Simulation summary

| compound | case | theory | remark | result |
|---|---|---|---|---|
| Si<sub>3</sub>N<sub>4</sub>/Al<sub>0.25</sub>Ga<sub>0.75</sub>N (polar faces) | interstitial H (charge +1; 1.5 Å into the amorphous Si3N4 from the interface at the metal face (0001) of Al0.25Ga0.75N; nearest its centre are H at 0.0 Å, N at 1.0 Å and Si at 2.3 Å) in a stack | PBEsol on HSE06 geometries | atoms' shifts narrowly missed their lab check; one small model of the interface | defect-induced N 1s core-level binding-energy shift without final-state effects, for an individual atom 2.8 Å from the defect centre 0.48 eV; defect-induced ΔE<sub>B</sub>(N 1s) (initial state, one atom 3.0 Å from the defect center, lower of 2 distinct values there) 0.39 eV; defect-induced N 1s BE shift without final-state effects (one atom 3.0 Å from the defect center, higher signed value of the 2 site types there) 0.54 eV; defect-induced Si 2p core-level binding-energy shift without final-state effects, for an individual atom 3.1 Å from the defect centre 0.34 eV; defect-induced N 1s core-level binding-energy shift without final-state effects, for an individual atom 3.1 Å from the defect centre 0.55 eV; defect-induced N 1s core-level binding-energy shift without final-state effects, for an individual atom 3.2 Å from the defect centre 0.34 eV |
| SiO2 on Si3N4 (model 2) | N dangling bond (backed by two Si) (charge 0; spin moment 1 μB; 1.2 Å into the amorphous Si3N4 from the interface; nearest its centre are N at 0.0 Å, Si at 1.7 Å and Si at 1.8 Å) in a stack | PBEsol on HSE06 geometries | atoms' shifts narrowly missed their lab check; one small model of the interface | defect-induced N 1s core-level binding-energy shift without final-state effects, for an individual atom 3.2 Å from the defect centre 0.06 eV; defect-induced O 1s core-level binding-energy shift without final-state effects, for an individual atom 3.4 Å from the defect centre -0.19 eV; defect-induced N 1s core-level binding-energy shift without final-state effects, for an individual atom 3.7 Å from the defect centre -0.20 eV; defect-induced Si 2p core-level binding-energy shift without final-state effects, for an individual atom 3.8 Å from the defect centre -0.13 eV; defect-induced O 1s core-level binding-energy shift without final-state effects, for an individual atom 3.9 Å from the defect centre -0.12 eV; defect-induced Si 2p core-level binding-energy shift without final-state effects, for an individual atom 4.1 Å from the defect centre 0.07 eV |
| nitrided SiO2 on the polar faces of 4H-SiC | Si dangling bond (backed by three C) (charge 0; spin moment 1 μB; 0.7 Å into the 4H-SiC from the interface at the Si face (0001) of 4H-SiC; nearest its centre are Si at 0.0 Å, C at 1.9 Å and C at 1.9 Å) in a stack | PBEsol on HSE06 geometries | atoms' shifts narrowly missed their lab check; one small model of the interface | defect-induced N 1s core-level binding-energy shift without final-state effects, for an individual atom 3.3 Å from the defect centre 0.03 eV; defect-induced ΔE<sub>B</sub>(O 1s) (initial state, averaged over 2 atoms 3.5 Å from the defect center) 0.00 eV; defect-induced C 1s core-level binding-energy shift without final-state effects, for an individual atom 3.6 Å from the defect centre 0.01 eV |
| Al<sub>2</sub>O<sub>3</sub> on (0001) GaN | interstitial H (charge -1; 2.2 Å into the GaN from the interface at the N face (000-1) of GaN; nearest its centre are H at 0.0 Å, Ga at 1.8 Å and Ga at 1.8 Å) in a stack | PBEsol on HSE06 geometries | atoms' shifts narrowly missed their lab check; one small model of the interface; the glass has partly ordered | defect-induced N 1s BE shift without final-state effects (one atom 2.4 Å from the defect center, higher signed value of the 2 site types there) -0.65 eV; defect-induced Ga 2p core-level binding-energy shift without final-state effects, for an individual atom 2.6 Å from the defect centre -0.34 eV; defect-induced ΔE<sub>B</sub>(Ga 2p) (initial state, averaged over 2 atoms 2.7 Å from the defect center) -0.33 eV; defect-induced O 1s core-level binding-energy shift without final-state effects, for an individual atom 3.6 Å from the defect centre -0.26 eV; defect-induced ΔE<sub>B</sub>(Ga 2p) (initial state, averaged over 2 atoms 3.7 Å from the defect center, lower of 2 distinct values there) -0.38 eV; defect-induced Ga 2p BE shift without final-state effects (one atom 3.7 Å from the defect center, higher signed value of the 2 site types there) -0.32 eV |
| sandwich of non-crystalline HfO<sub>2</sub> between TiN(001) slabs (oxygen content raised by 5.2 atoms per nm²) | O on N's site (in the electrode's outer plane; nearest its centre are O at 0.0 Å, Ti at 2.1 Å and Ti at 2.2 Å) in a stack | PBEsol on r2SCAN geometries | atoms' shifts narrowly missed their lab check; one small model of the interface; the stack has a lower, rebuilt form | defect-induced ΔE<sub>B</sub>(N 1s) (initial state, averaged over 4 atoms 2.9 Å from the defect center) 0.04 eV; defect-induced O 1s core-level binding-energy shift without final-state effects, for an individual atom 2.9 Å from the defect centre 0.03 eV; defect-induced Hf 4f core-level binding-energy shift without final-state effects, for an individual atom 2.9 Å from the defect centre 0.04 eV; defect-induced ΔE<sub>B</sub>(N 1s) (initial state, averaged over 2 atoms 3.0 Å from the defect center) 0.01 eV |
| Si3N4 on the polar faces of GaN | N vacancy (charge +1; 5.5 Å into the amorphous Si3N4 from the interface at the Ga face (0001) of GaN; nearest its centre are Si at 1.3 Å, Si at 1.8 Å and N at 2.5 Å) in a stack | PBEsol on HSE06 geometries | atoms' shifts narrowly missed their lab check; one small model of the interface | defect-induced N 1s core-level binding-energy shift without final-state effects, for an individual atom 2.7 Å from the defect centre 0.32 eV; defect-induced ΔE<sub>B</sub>(N 1s) (initial state, one atom 2.8 Å from the defect center, lower of 2 distinct values there) 0.15 eV; change in N 1s binding energy on introducing the defect (initial-state model, 2-atom average for the higher-valued of 2 kinds of site 2.8 Å from the defect centre) 0.51 eV; defect-induced Si 2p core-level binding-energy shift without final-state effects, for an individual atom 2.9 Å from the defect centre 0.70 eV; defect-induced ΔE<sub>B</sub>(N 1s) (initial state, averaged over 2 atoms 3.0 Å from the defect center) 0.24 eV; defect-induced N 1s core-level binding-energy shift without final-state effects, for an individual atom 3.2 Å from the defect centre 0.42 eV |
| SiO<sub>2</sub>/GaN (polar faces) | interstitial H (charge +1; 2.5 Å into the GaN from the interface at the N face (000-1) of GaN; nearest its centre are H at 0.0 Å, N at 1.0 Å and Ga at 2.2 Å) in a stack | PBEsol on HSE06 geometries | atoms' shifts narrowly missed their lab check; one small model of the interface | defect-induced N 1s core-level binding-energy shift without final-state effects, for an individual atom 1.0 Å from the defect centre 0.59 eV; defect-induced Ga 2p core-level binding-energy shift without final-state effects, for an individual atom 2.2 Å from the defect centre 0.94 eV; defect-induced ΔE<sub>B</sub>(Ga 2p) (initial state, averaged over 2 atoms 2.4 Å from the defect center) 0.36 eV; defect-induced Ga 2p core-level binding-energy shift without final-state effects, for an individual atom 2.5 Å from the defect centre 0.40 eV; defect-induced N 1s core-level binding-energy shift without final-state effects, for an individual atom 2.6 Å from the defect centre 0.56 eV; defect-induced N 1s core-level binding-energy shift without final-state effects, for an individual atom 2.7 Å from the defect centre 0.60 eV |
| Si3N4 on Si(001) | N dangling bond (backed by two Si) with O in place of the N (charge 0; 0.6 Å into the amorphous Si3N4 from the interface; nearest its centre are O at 0.0 Å, Si at 1.6 Å and Si at 1.6 Å) in a stack | PBEsol on HSE06 geometries | atoms' shifts narrowly missed their lab check; one small model of the interface | defect-induced ΔE<sub>B</sub>(N 1s) (initial state, averaged over 2 atoms 2.8 Å from the defect center) 0.07 eV; defect-induced Si 2p core-level binding-energy shift without final-state effects, for an individual atom 2.8 Å from the defect centre -0.09 eV; defect-induced Si 2p core-level binding-energy shift without final-state effects, for an individual atom 3.1 Å from the defect centre -0.09 eV; defect-induced ΔE<sub>B</sub>(Si 2p) (initial state, averaged over 2 atoms 3.3 Å from the defect center) 0.01 eV; defect-induced ΔE<sub>B</sub>(Si 2p) (initial state, averaged over 2 atoms 3.4 Å from the defect center) 0.00 eV; defect-induced Si 2p core-level binding-energy shift without final-state effects, for an individual atom 3.5 Å from the defect centre 0.05 eV |
| Si2N2O on Si(001) | N dangling bond (backed by two Si) (charge -1; 4.5 Å into the amorphous Si2N2O from the interface; nearest its centre are N at 0.0 Å, Si at 1.6 Å and Si at 1.6 Å) in a stack | PBEsol on HSE06 geometries | atoms' shifts narrowly missed their lab check; one small model of the interface | defect-induced ΔE<sub>B</sub>(N 1s) (initial state, one atom 2.9 Å from the defect center, lower of 2 distinct values there) -0.74 eV; defect-induced N 1s BE shift without final-state effects (one atom 2.9 Å from the defect center, higher signed value of the 2 site types there) -0.65 eV; defect-induced O 1s core-level binding-energy shift without final-state effects, for an individual atom 2.9 Å from the defect centre -0.83 eV; defect-induced Si 2p core-level binding-energy shift without final-state effects, for an individual atom 3.0 Å from the defect centre -0.52 eV; defect-induced ΔE<sub>B</sub>(N 1s) (initial state, one atom 3.0 Å from the defect center, lower of 2 distinct values there) -0.63 eV; defect-induced N 1s BE shift without final-state effects (one atom 3.0 Å from the defect center, higher signed value of the 2 site types there) -0.51 eV |
| Al2O3 on Al0.25Ga0.75N(0001) | O vacancy (charge 0; 0.8 Å into the amorphous Al2O3 from the interface at the Ga face (0001) of Al0.25Ga0.75N; nearest its centre are Al at 1.5 Å, Ga at 1.5 Å and Al at 2.1 Å) in a stack | PBEsol on HSE06 geometries | atoms' shifts narrowly missed their lab check; one small model of the interface; the glass has partly ordered | defect-induced N 1s BE shift without final-state effects (one atom 3.1 Å from the defect center, higher signed value of the 2 site types there) -0.13 eV; defect-induced O 1s core-level binding-energy shift without final-state effects, for an individual atom 3.2 Å from the defect centre 0.08 eV; defect-induced Al 2p core-level binding-energy shift without final-state effects, for an individual atom 3.2 Å from the defect centre 0.17 eV; defect-induced Al 2p core-level binding-energy shift without final-state effects, for an individual atom 3.3 Å from the defect centre -0.01 eV; defect-induced Ga 2p core-level binding-energy shift without final-state effects, for an individual atom 3.3 Å from the defect centre -0.06 eV |
| monoclinic HfO<sub>2</sub>(001) slab confined between the (001) faces of two TaN electrodes | O on N's site (in the electrode's outer plane; nearest its centre are O at 0.0 Å, Ta at 2.1 Å and Ta at 2.2 Å) in a stack | PBEsol on r2SCAN geometries | atoms' shifts narrowly missed their lab check; one small model of the interface; the stack has a lower, rebuilt form | defect-induced ΔE<sub>B</sub>(N 1s) (initial state, averaged over 2 atoms 3.2 Å from the defect center) 0.03 eV |
| TiN(001)/monoclinic ZrO<sub>2</sub>(010)/TiN(001) capacitor with excess oxygen (5.5 atoms/nm²) | interstitial N (0.7 Å outside the electrode's outer plane; nearest its centre are N at 0.0 Å, N at 1.4 Å and Ti at 2.0 Å) in a stack | PBEsol on r2SCAN geometries | atoms' shifts narrowly missed their lab check; one small model of the interface; includes a wider rearrangement of the stack | defect-induced N 1s core-level binding-energy shift without final-state effects, for an individual atom 1.4 Å from the defect centre 0.74 eV; defect-induced ΔE<sub>B</sub>(Ti 2p) (initial state, averaged over 2 atoms 2.0 Å from the defect center) -0.56 eV; defect-induced Zr 3d core-level binding-energy shift without final-state effects, for an individual atom 2.3 Å from the defect centre 0.07 eV; defect-induced ΔE<sub>B</sub>(O 1s) (initial state, one atom 2.5 Å from the defect center, lower of 2 distinct values there) -0.19 eV; defect-induced O 1s BE shift without final-state effects (one atom 2.5 Å from the defect center, higher signed value of the 2 site types there) -0.11 eV; defect-induced O 1s core-level binding-energy shift without final-state effects, for an individual atom 2.6 Å from the defect centre 0.02 eV |